DFT results

DFT (r2SCAN) predicts that a Zn atom (bonded to 4 O at 1.91 to 2.05 Å) in low-density a-InGaZnO4 (ρ = 5.53 g/cm³) (defect-free, quenched sample 1) (remark: such values missed their lab check; a learned potential made the glass) has a C_Q(⁶⁷Zn) of 17.2 MHz and a quadrupolar asymmetry parameter ηQ of 0.39. DFT (r2SCAN) predicts that a Zn atom (bonded to 4 O at 1.87 to 2.28 Å) in amorphous In-Zn oxide (In:Zn = 1:3) (defect-free, quenched sample 4) (remark: such values missed their lab check; a learned potential made the glass) has a C_Q(⁶⁷Zn) of 40.9 MHz and a quadrupolar asymmetry parameter ηQ of 0.43. HSE06 on r²SCAN geometries predicts that a Zn atom (bonded to 4 O; 3.87 Å from the defect) at an O vacancy (charge +2; the missing O was bonded to 1 In, 1 Ga and 2 Zn; nearest metals Ga at 2.0 Å, Zn at 2.1 Å, Zn at 2.6 Å, In at 2.7 Å and Zn at 3.2 Å) in In-Ga-Zn oxide (amorphous, 1:1:4 metal atomic ratio) (remark: such values missed their lab check; a learned potential made the glass; includes a lasting rearrangement of the glass) has a C_Q(⁶⁷Zn) of -16.1 MHz. DFT (r2SCAN) gives a Zn atom (bonded to 5 O; 3.48 Å from the defect) at an O vacancy (charge +2; the missing O was bonded to 2 In and 2 Zn; nearest metals In at 1.8 Å, Zn at 2.2 Å, Zn at 2.5 Å, In at 2.9 Å and Zn at 3.2 Å) in amorphous ternary oxide containing indium and zinc in a mole ratio of 1 to 5 (remark: such values missed their lab check; a learned potential made the glass) a C_Q(⁶⁷Zn) of -21.5 MHz and a quadrupolar asymmetry parameter ηQ of 0.24.